compound	case	method	remark	lower limit of log10 of the uptake-rate ratio Pt(111)/Si3N4 at 250 °C	lower limit of log10 of the uptake-rate ratio Pt(111)/Si3N4 at 400 °C	lower limit of log10 of the uptake-rate ratio Pt(111)/Si3N4 at 550 °C	upper bound for the uptake rate on Pt(111) relative to that on Si3N4, as log10, at 250 °C	upper bound for the uptake rate on Pt(111) relative to that on Si3N4, as log10, at 400 °C	upper bound for the uptake rate on Pt(111) relative to that on Si3N4, as log10, at 550 °C
clean Pt(111) vs. a-Si3N4 bearing 4.3 NH2/nm² and 4.3 NH/nm²	initial uptake of MoF6 with no inhibitor, precursor at 10 Pa	transition-state theory on optB88-vdW//r2SCAN+rVV10 (no better than guessing on published processes)	r2SCAN+rVV10 missed its lab check on sticking probabilities; first steps on ideal surfaces, not a film's selectivity; one patch of a glass that a learned potential made; the limits are for a further step that takes 1 s or no time; the slab has a lower form; this approach missed its lab check on selectivity; uptake on Pt(111) may be too high	-18.4	-16.1	-15.8	-7.5	-4.9	-3.4